Computed values

r2SCAN meta-GGA predicts that AsGeNi5 (P4/mmm) has a shear modulus of 65 GPa and a Young's modulus of 174 GPa.

r2SCAN meta-GGA predicts that Al2ErO6Y (Pmc21) has a shear modulus of 127 GPa and a Young's modulus of 318 GPa.

r2SCAN+rVV10 predicts that CsNaAg2Te2 (P-3m1) has a shear modulus of 16 GPa and a Young's modulus of 40 GPa.

r2SCAN meta-GGA predicts that Na2SO3 (P-3) has a shear modulus of 23 GPa and a Young's modulus of 60 GPa.

r2SCAN meta-GGA gives Hf2N2Sc (Immm) a shear modulus of 113 GPa and a Young's modulus of 281 GPa.

r2SCAN+rVV10 gives H4Li2Mg (Cmmm) a shear modulus of 26 GPa and a Young's modulus of 61 GPa.

r2SCAN meta-GGA predicts that Bi4DyMg5 (P-3m1) has a shear modulus of 17 GPa and a Young's modulus of 44 GPa.

r2SCAN+rVV10 predicts that GaGeLi (P63mc) has a shear modulus of 48 GPa and a Young's modulus of 116 GPa.